Calculated properties

VMgI4, neutral I monovacancy (next to 2 Mg and 1 V) in a sheet, calculated in a cell of 36 atoms
functional: PBEsol
E_vac − E_CBM: 3.42 eV

In4GaP4Sb in Imm2, (010) surface, 4.2 Å film
functional: PBEsol
E_vac − E_CBM: 4.07 eV

Ga2GeTe in I-42d, (110) slab, 8.4 Å slab
functional: HISS
E_vac − E_CBM: 3.81 eV

MnKF3, film with its surfaces parallel to the (100) planes, approximately 9 Å thick, with H on the outermost F sites
functional: r2SCAN
E_vac − E_CBM: 1.77 eV

AuGaSe2 in P42/m, (101) surface, 4.4 Å film
functional: r2SCAN
E_vac − E_CBM: 3.53 eV

CuK4RbSb2 in R-3m, (11-20) slab, 11.8 Å slab
functional: r²SCAN+D4
E_vac − E_CBM: 1.93 eV

Co2CdF6 in P-31m, (10-10) slab, 13.4 Å slab
functional: HISS
E_vac − E_CBM: 2.92 eV

AuNaSe2 in P2_1/c, (010) slab, 12.5 Å slab
functional: PBEsol
E_vac − E_CBM: 4.52 eV

ilmenite-type SnZnO3 in R-3, (11-20) slab, 10.6 Å slab
functional: BEEF-vdW
E_vac − E_CBM: 5.72 eV

ordered Cd0.6Hg0.4Te in Imm2, (100) slab, 4.6 Å slab
functional: r²SCAN+D3(BJ)
E_vac − E_CBM: 3.44 eV

CdO in Pm-3n, (110) surface, 8.8 Å film
functional: r2SCAN
E_vac − E_CBM: 4.73 eV

Zn4KP3 in R-3m, (11-20) slab, 6.0 Å slab
functional: HSE06
E_vac − E_CBM: 3.36 eV